Simulation summary

1. Ni2CrS4 (space group Imma): r²SCAN Fermi-level density of states 0.36 per eV per atom
2. Sc4Pt3Ga (space group R-3m): r²SCAN Fermi-level density of states 0.52 per eV per atom
3. dihafnium nitride (Hf2N) (space group P42/mnm): r²SCAN Fermi-level density of states 0.40 per eV per atom
4. La6FeAs2 (space group P-62m): r2SCAN+rVV10 Fermi-level density of states 0.95 per eV per atom
5. Y3PtAu2 (space group P4/mmm): r²SCAN Fermi-level density of states 0.63 per eV per atom
6. NiZnGa2 (space group Cmcm): r²SCAN Fermi-level density of states 0.24 per eV per atom
7. BaAlAs2 (space group Immm): r2SCAN+rVV10 Fermi-level density of states 0.25 per eV per atom
8. Mg2InGa8 (space group P4/mmm): r²SCAN Fermi-level density of states 0.33 per eV per atom